compound, case, functional, boron-11 quadrupole coupling constant (QCC) [MHz], integrated spin magnetization in the atom's Voronoi volume [electrons]
zincblende BN, "(C_N–S_N) defect complex, charge +1, spin 1/2, about Cs symmetry, nucleus: B with 3 N at 1.54 to 1.55 Å and 1 C at 1.70 Å, 1.7 Å from the atom with the most spin", r2SCAN on HSE06 geometries, 0.81, 0.105